DFT results

hydroxylated α-Al2O3(0001) (15.3 bridging OH/nm²), surface O atom (bonded to H and 2 Al, and to Zr of the adsorbate; donating 2 H bonds to O; 0.1 Å above the adsorbate-free surface's top heavy atom) beside intact adsorbed Zr(NEtMe)4, adsorbate coverage of 0.73 per nm²
functional: r2SCAN+rVV10
O–H bond length: 0.98 Å
d_min(O–Al): 1.87 Å
maximum O–Al bond length: 2.06 Å
O–Zr bond length to the adsorbate: 2.70 Å
closest H···O contact among donated hydrogen bonds: 2.07 Å